Task: estimate the PBEsol result for PtNiSi4 (R-3m).
Answer: E_form -0.4 eV/atom

Q: What does LDA give for BaSrAg4 (Immm) (remark: doubtful: it includes the strain energy of another functional's geometry)?
A: The E_form is -0.2 eV/atom.

Q: What does r2SCAN give for LaRuC2 (Amm2)?
A: The E_form is -0.3 eV/atom.

Q: What does r2SCAN give for MgIn3O (Pm-3m)?
A: The E_form is -0.2 eV/atom.

Q: What does r2SCAN give for InGa2Al2P5 (Imm2)?
A: The E_form is -0.6 eV/atom.

Task: estimate the PET-MAD-S 1.6 (machine-learned potential) result for La2Al2S (R-3m).
Answer: E_form -1.3 eV/atom

Q: What does LDA give for Sc2HfAlC (P4/mmm)?
A: The E_form is -0.6 eV/atom.

Q: What does PBEsol give for HgIn2TeSe3 (Cm)?
A: The E_form is -0.4 eV/atom.

Task: estimate the PET-OMAD-S (machine-learned potential) result for KLaSe2 (P-3m1).
Answer: E_form -1.7 eV/atom

Task: estimate the PBEsol result for Ag2CdSnTe4 (I-42m).
Answer: E_form -0.2 eV/atom

Task: estimate the LDA result for SnGeO3 (R-3) (remark: doubtful: it includes the strain energy of another functional's geometry).
Answer: E_form -1.9 eV/atom

Q: What does PET-OMat-S (machine-learned potential) give for RhCo3Zn4 (P4/mmm)?
A: The E_form is -0.1 eV/atom.

Task: estimate the optB88-vdW result for La3In2Al (P-3m1) (remark: doubtful: it includes the strain energy of another functional's geometry).
Answer: E_form -0.5 eV/atom

Task: estimate the TPSS result for Y2ZrO3 (I4/mmm) (remark: doubtful: it includes the strain energy of another functional's geometry).
Answer: E_form -2.8 eV/atom

Task: estimate the PET-OMat-S (machine-learned potential) result for Pb4Cu2SeTe5 (P3m1).
Answer: E_form -0.2 eV/atom

Q: What does rSCAN give for D022 TaPt3 (I4/mmm)?
A: The E_form is -0.7 eV/atom.